| Compound | Space group | System | Functional | Remark | Surface energy [J/m²] |
|---|---|---|---|---|---|
| Ti3TaNbC4N | Cm, no. 8 | (10-3) facet | r2SCAN | - | 1.71 |
| CsCa3O | P4mm, no. 99 | (001) facet | r2SCAN | - | 0.06 |
| GaAl4N5 | R3m, no. 160 | (0001) facet | r²SCAN+rVV10 | may be polar | 3.65 |
| Li5RhPd4In6 | F-43m, no. 216 | (111) facet | r²SCAN+rVV10 | - | 1.00 |
| Na7Mg8CdOF23 | Pm, no. 6 | (001) facet | r²SCAN+rVV10 | - | 0.85 |
| Ti2CoAl2Si | Cmcm, no. 63 | (101) facet | r2SCAN | - | 1.98 |
| Si2O3Se | Cm, no. 8 | (001) facet | r²SCAN+rVV10 | may be polar | 0.86 |
| Hf3NiPt2 | Cmcm, no. 63 | (110) facet, no spin | r2SCAN | - | 2.13 |
| Ba2InNbO6 | Fm-3m | (311) surface | r2SCAN | - | 1.25 |
| Sr3PbSe4 | Pm-3m, no. 221 | (210) facet | r²SCAN+rVV10 | - | 0.69 |
| SrAg2V4O12 | P4/nbm, no. 125 | (201) facet | r2SCAN | - | 0.60 |
| TlCuZn14S16 | I-42m, no. 121 | (110) facet | r2SCAN | - | 0.84 |
| Al4RhF15 | R32, no. 155 | (10-14) facet | r2SCAN | may be polar | 1.28 |
| Ag3TaO4 | I-43m, no. 217 | (310) facet | r2SCAN | - | 0.58 |
| Mg4MnTaN6 | C2, no. 5 | (131) facet | r2SCAN | - | 1.12 |
| Ti3O | P312, no. 149 | (11-22) facet | r2SCAN | - | 2.14 |
| Ge3Se4 | C2/m | (100) surface | r2SCAN | - | 0.11 |
| Ta4Rh3 | P6/mmm, no. 191 | (10-12) facet | r2SCAN | - | 2.49 |
| BaAl2Te4 | P4/nbm, no. 125 | (110) facet | r²SCAN+rVV10 | - | 0.44 |
| Mn3GeAs2 | P63/mmc | (10-13) surface | r2SCAN | - | 1.05 |
| Cs12Ag5BiCuV5Te24 | F222, no. 22 | (031) facet | r²SCAN+rVV10 | - | 0.21 |
| Mg6GeO8 | Fm-3m, no. 225 | (311) facet | r2SCAN | may be polar | 2.16 |
| L21 TiMnCo2 | - | (331) facet | r2SCAN | - | 2.67 |
| Dy4Cu6S9 | P-3m1, no. 164 | (0001) facet | r2SCAN | - | 0.35 |